Relaxed structures from a DFT study of these cases:
- (cyclopentadienyl)indium adsorbed on a full inhibitor layer of (dimethylamino)trimethylsilane (bound by SiMe3(NMe2) + H* → SiC3H9* + C2H7N; 2.5 per nm²) on amorphous HfO2 with 6.7 OH per nm²
- the reaction O-H* + InCp → O-In* + CpH (InCp = (cyclopentadienyl)indium) at a full inhibitor layer of (dimethylamino)trimethylsilane (bound by SiMe3(NMe2) + H* → SiC3H9* + C2H7N; 2.5 per nm²) on amorphous HfO2 with 6.7 OH per nm²
- the reaction O-[C3H9Si]* + InCp → O-In* + [C3H9Si]C5H5 (InCp = (cyclopentadienyl)indium) at a full inhibitor layer of (dimethylamino)trimethylsilane (bound by SiMe3(NMe2) + H* → SiC3H9* + C2H7N; 2.5 per nm²) on amorphous HfO2 with 6.7 OH per nm²
- (cyclopentadienyl)indium adsorbed on a full inhibitor layer of (dimethylamino)trimethylsilane (bound by SiMe3(NMe2) + H* → SiC3H9* + C2H7N; 2.5 per nm²), less one molecule per cell, on amorphous HfO2 with 6.7 OH per nm²
- the reaction O-H* + InCp → O-In* + CpH (InCp = (cyclopentadienyl)indium) at a full inhibitor layer of (dimethylamino)trimethylsilane (bound by SiMe3(NMe2) + H* → SiC3H9* + C2H7N; 2.5 per nm²), less one molecule per cell, on amorphous HfO2 with 6.7 OH per nm²
- the reaction O-[C3H9Si]* + InCp → O-In* + [C3H9Si]C5H5 (InCp = (cyclopentadienyl)indium) at a full inhibitor layer of (dimethylamino)trimethylsilane (bound by SiMe3(NMe2) + H* → SiC3H9* + C2H7N; 2.5 per nm²), less one molecule per cell, on amorphous HfO2 with 6.7 OH per nm²

They can include metastable forms and reference structures, such as a clean host or a free molecule. Learned potentials proposed many of the starting structures, and made any amorphous part.

A slab (C11H35Hf28InO63Si2), relaxed in r2SCAN+rVV10 with the first 49 atoms held:
140
Lattice="11.0452 0 0 -0.3012 10.8186 0 0 0 30" pbc="T T F"
H 3.936 6.808 6
O 4.147 7.473 6.655
H 0.503 1.544 7.021
H 2.618 3.776 7.005
O 1.034 0.885 7.479
O 1.971 3.436 7.627
H 6.892 8.544 7.691
O 1.544 9.102 7.87
O 9.528 8.735 8.066
Hf 3.057 7.979 8.209
H 4.377 10.627 8.22
O 2.018 6.307 8.3
O 4.565 9.685 8.312
O 6.901 8.257 8.61
Hf -0.088 9.996 8.559
O 10.165 4.413 8.75
Hf 2.333 1.742 8.914
O 4.261 1.958 8.916
Hf 1.026 4.792 8.981
H 6.879 6.044 8.958
O 9.872 0.572 9.287
O 6.962 5.309 9.578
O 7.571 2.533 9.751
Hf 8.725 8.243 9.782
O 1.72 0.124 9.932
Hf 5.617 9.168 10.042
O 1.548 3.061 10.13
Hf 8.717 4.309 10.109
O 3.958 7.954 10.117
Hf 5.618 2.347 10.356
O 9.403 6.454 10.389
O 10.53 9.066 10.431
O 5.564 0.263 10.567
Hf 8.797 1.012 10.78
O 7.66 9.826 10.836
O 0.983 5.385 10.872
O 5.046 4.194 10.951
O 6.887 7.56 10.973
O 9.74 2.813 11.216
Hf 6.206 5.764 11.69
O 1.466 8.172 11.661
Hf 0.733 10.249 11.7
Hf -0.152 6.857 11.828
Hf 0.517 3.438 11.92
O 7.726 4.499 11.956
O 4.279 2.079 12.061
O 6.846 1.814 12.203
Hf 3.387 7.977 12.179
O 5.192 9.052 12.168
O 9.967 0.182 12.262
O 4.182 6.126 12.347
O 0.997 1.492 12.352
Hf 5.161 0.3 12.633
O 10.285 5.043 12.594
O 2.786 10.192 12.554
Hf 7.385 8.694 12.748
Hf 4.035 3.959 12.82
O 9.404 8.107 12.809
O 2.067 3.999 13.148
O 6.764 6.88 13.468
O 6.717 10.468 13.474
Hf 7.482 3.151 13.582
O 5.807 4.313 13.599
O 0.443 9.915 13.729
O 0.388 6.877 13.917
Hf 10.794 1.077 13.997
O -0.053 3.168 14.218
O 3.006 8.112 14.241
O 8.863 1.756 14.284
O 4.488 0.027 14.538
Hf 10.249 5.161 14.578
O 3.868 2.785 14.847
O 8.291 4.727 14.825
Hf 10.16 8.614 14.762
Hf 2.249 10.079 14.754
H 5.72 4.962 14.924
O 7.903 8.752 14.878
O 6.527 1.89 15.004
Hf 7.896 0.165 15.136
O 1.559 1.235 15.084
Hf 1.883 3.36 15.126
O 3.21 5.222 15.115
Hf 7.476 6.668 15.359
Hf 1.926 6.802 15.377
O 9.606 10.529 15.387
O 9.492 6.847 15.63
O 0.758 5.053 15.823
O 5.837 5.413 15.835
Hf 4.841 1.441 15.935
O 0.985 8.644 15.858
O 6.538 0.083 16.734
O 3.096 10.777 16.691
Hf 4.209 4.859 16.967
H 10.431 2.999 17.197
O 2.514 3.491 17.189
O 2.927 6.618 17.203
O 6.939 7.366 17.239
H 6.121 10.062 17.195
H 2.761 0.082 17.4
H 0.15 1.416 17.43
O 5.101 2.91 17.45
H 5.989 7.289 17.417
C -0.05 2.381 17.904
H 5.905 2.964 17.975
H 3.007 7.155 17.995
H 4.566 9.301 18.293
Si 1.507 3.238 18.492
O 5.048 5.596 18.52
H 0.58 5.526 18.608
H 10.337 2.206 18.761
H 7.667 10.626 18.924
In 7.121 5.648 18.971
H 7.814 8.88 19.127
H 2.763 1.218 19.265
C 1.086 4.858 19.308
H 4.738 7.848 19.31
C 4.579 8.932 19.323
C 7.571 9.811 19.646
C 2.42 2.156 19.71
H 1.985 5.361 19.677
H 3.582 9.117 19.734
H 5.488 1.268 19.81
H 3.307 2.676 20.081
H 0.421 4.692 20.16
Si 5.856 9.784 20.393
H 8.322 9.975 20.424
H 1.794 1.906 20.57
C 5.632 0.725 20.749
H 4.69 0.774 21.299
H 6.392 1.256 21.327
H 7.566 7.339 21.568
H 5.646 5.52 21.788
C 6.53 7.516 21.824
C 5.548 6.584 21.96
C 5.954 8.852 22.079
C 4.33 7.239 22.368
H 3.384 6.741 22.532
C 4.565 8.571 22.495
H 6.539 9.521 22.718
H 3.85 9.33 22.782

A slab (C3H21Hf28InO63Si), relaxed in r2SCAN+rVV10 with the first 49 atoms held:
117
Lattice="11.0452 0 0 -0.3012 10.8186 0 0 0 30" pbc="T T F"
H 3.936 6.808 6
O 4.147 7.473 6.655
H 0.503 1.544 7.021
H 2.618 3.776 7.005
O 1.034 0.885 7.479
O 1.971 3.436 7.627
H 6.892 8.544 7.691
O 1.544 9.102 7.87
O 9.528 8.735 8.066
Hf 3.057 7.979 8.209
H 4.377 10.627 8.22
O 2.018 6.307 8.3
O 4.565 9.685 8.312
O 6.901 8.257 8.61
Hf -0.088 9.996 8.559
O 10.165 4.413 8.75
Hf 2.333 1.742 8.914
O 4.261 1.958 8.916
Hf 1.026 4.792 8.981
H 6.879 6.044 8.958
O 9.872 0.572 9.287
O 6.962 5.309 9.578
O 7.571 2.533 9.751
Hf 8.725 8.243 9.782
O 1.72 0.124 9.932
Hf 5.617 9.168 10.042
O 1.548 3.061 10.13
Hf 8.717 4.309 10.109
O 3.958 7.954 10.117
Hf 5.618 2.347 10.356
O 9.403 6.454 10.389
O 10.53 9.066 10.431
O 5.564 0.263 10.567
Hf 8.797 1.012 10.78
O 7.66 9.826 10.836
O 0.983 5.385 10.872
O 5.046 4.194 10.951
O 6.887 7.56 10.973
O 9.74 2.813 11.216
Hf 6.206 5.764 11.69
O 1.466 8.172 11.661
Hf 0.733 10.249 11.7
Hf -0.152 6.857 11.828
Hf 0.517 3.438 11.92
O 7.726 4.499 11.956
O 4.279 2.079 12.061
O 6.846 1.814 12.203
Hf 3.387 7.977 12.179
O 5.192 9.052 12.168
O 9.964 0.181 12.264
O 4.183 6.126 12.35
O 0.995 1.492 12.351
Hf 5.158 0.3 12.634
O 10.285 5.042 12.594
O 2.787 10.192 12.555
Hf 7.388 8.7 12.744
Hf 4.036 3.958 12.822
O 9.406 8.107 12.805
O 2.067 4 13.15
O 6.766 6.885 13.467
O 6.714 10.469 13.476
Hf 7.481 3.151 13.584
O 5.808 4.316 13.6
O 0.443 9.915 13.729
O 0.383 6.877 13.919
Hf 10.792 1.076 13.997
O -0.054 3.166 14.218
O 3.005 8.111 14.242
O 8.862 1.756 14.288
O 4.487 0.03 14.54
Hf 10.244 5.159 14.579
O 3.871 2.785 14.843
O 8.288 4.727 14.827
Hf 10.159 8.616 14.761
Hf 2.249 10.08 14.757
H 5.726 4.962 14.925
O 7.91 8.758 14.87
O 6.527 1.891 15.007
Hf 7.893 0.164 15.139
O 1.56 1.234 15.083
Hf 1.884 3.358 15.126
O 3.212 5.224 15.12
Hf 7.468 6.681 15.353
Hf 1.919 6.802 15.373
O 9.607 10.53 15.389
O 9.484 6.849 15.634
O 0.755 5.047 15.821
O 5.839 5.418 15.834
Hf 4.843 1.441 15.941
O 0.983 8.643 15.857
O 6.531 0.076 16.734
O 3.094 10.777 16.695
Hf 4.212 4.864 16.964
H 10.471 2.897 17.246
O 2.527 3.483 17.184
O 2.904 6.608 17.203
O 6.838 7.453 17.185
H 6.09 10.049 17.176
H 5.886 7.304 17.294
H 2.748 0.103 17.391
H 0.248 1.342 17.432
O 5.11 2.927 17.445
C 0.022 2.287 17.933
H 5.903 2.977 17.985
H 2.944 7.103 18.023
Si 1.557 3.191 18.505
O 5.012 5.644 18.52
H 0.583 5.455 18.613
H 10.43 2.066 18.795
In 7 6.016 19.133
H 2.801 1.168 19.309
C 1.093 4.798 19.32
C 2.524 2.145 19.712
H 1.977 5.318 19.699
H 3.449 2.654 19.992
H 0.425 4.622 20.168
H 1.947 1.972 20.624
